Simulation summary

| Formula | Case | Method | Interfacial segregation energy (Ge bulk reference) [eV] | Change in the band offsets of GaAs relative to Ge [eV] |
|---|---|---|---|---|
| substitutional Pb on the Ge site at the GaAs/Ge(110) interface | 1.46×10¹⁴ atoms/cm² | HSE06 | -0.09 | 0.05 |